DFT results

compound	space group	functional	remark	result
Mg2Pd	P6222	EAM (force field)	doubtful: it relaxed to a cell whose proportions differ from the given one's by over 8%	Hill shear modulus 11.97 GPa; VRH Young's modulus 33.69 GPa; elastic stiffness coefficient c11 90.67 GPa; elastic stiffness coefficient c12 48.87 GPa; elastic stiffness coefficient c13 45.70 GPa; elastic stiffness coefficient c33 80.93 GPa
InAl7N8	Cmmm	GGA-PBEsol	doubtful	electron effective mass m* 0.39 m₀